First-principles data

r2SCAN with HSE06 band edges predicts that antisite gallium on the indium sublattice in luzonite-type Ga3InP4 (in the growth that favours it most) (remark: Its formation energy is below zero at every Fermi level, so either the crystal takes up this defect in bulk, or a competing phase that would limit it isn't listed) has a defect formation energy at mid-gap of -0.18 eV.

DFT-r2SCAN gives U3Si [I4/mcm] a shortest U–U bond length of 2.83 angstrom and a minimum U–Si interatomic distance of 2.99 angstrom.

DFT-r2SCAN predicts that a neutral N vacancy in CaMg2N2 [P-3m1] (N-rich) has a defect formation enthalpy ΔHf of 4.77 eV.

DFT-HSE06 gives a tin monovacancy in rutile O2Sn [#136] (remark: v_Sn(-4) may not be converged; v_Sn can rearrange into a lower defect; shallow levels aren't counted) a lowest stable charge state q_min of -4 e.

DFT-r2SCAN gives a neutral selenium monovacancy in wurtzstannite Cu2Se4SiZn (site 2a at 0 0.68 0.35, Se-rich) a defect formation enthalpy ΔHf of 2.68 eV.

r2SCAN+rVV10 with HSE06 band edges predicts that Tb on Al's site in Al2BiSb [I-42d] (in the growth that favours it most) has a defect formation energy at mid-gap of 1.91 eV.

r2SCAN+U gives a (001) slab of CaFeGaO4 (calcium iron gallium oxide) [#63] (outermost layer a half-occupied layer of CaO2, subsurface FeGaO2, CaO2, FeGaO2, CaO2, FeGaO2, CaO2 and FeGaO2, from the bulk band edges) an E_vac − E_VBM of 4.58 eV.

r2SCAN with HSE06 band edges gives Bi vacancy in SrBi2Nb2O9 [Cmc21] (in the growth that favours it most) a charge-state +3 formation energy (EF at the VB maximum) of 1.74 eV, a charge-state +2 formation energy (EF at the VB maximum) of 1.77 eV, a charge-state +1 formation energy (EF at the VB maximum) of 3.06 eV, a charge-state 0 formation energy (EF at the VB maximum) of 5.11 eV and a charge-state -3 formation energy (EF at the VB maximum) of 8.49 eV.